Computed values

| Formula | Symmetry | System | Method | Result |
|---|---|---|---|---|
| RbTaF6 | Fm-3m, #225 | +2% uniaxial strain along [111] | DFT-HSE06 | computed E_g (direct) 8.807 eV |
| Ba3SrZn2As2Sb2 | Pm, #6 | - | DFT-PBEsol | G_H 13.48 GPa; E_VRH 34.85 GPa; highest zone-center phonon frequency of the computed cell 255.7 cm⁻¹; mixing enthalpy with respect to P21/m Ba2ZnAsSb and P21/m Sr2ZnAsSb 3.424 meV/atom; Hill-averaged Poisson ratio 0.292; longitudinal wave velocity of the polycrystalline aggregate 2.973 km s⁻¹ |
| Ag2HgSnS2Te2 | Fmm2 | - | SOGGA | E_form -0.1 eV/atom |
| PbZn3Se2Te2 | Amm2 | - | DFT (LDA) | effective mass of electrons 0.28 m0 |
| La2PtPdP2 | P-6m2, #187 | -2% biaxial strain in the (0001) plane | DFT-HSE06 | computed energy band gap 0.0 eV |
| GaBP2 | R3m, #160 | +1% biaxial strain in the (10-10) plane | MACE-MPA-0 (machine-learned potential) | V/N 16 Å3/atom |
| LaRu2Ge2 | I4/mmm | - | r2SCAN+SOC | V/N 19 Å3/atom |
| Cd2Sn2AsP2Sb | C2, #5 | - | PET-OMAD-S (machine-learned potential) | transverse wave speed c_T in a polycrystalline solid 2.069 km s⁻¹; θ_D^el 227.5 K |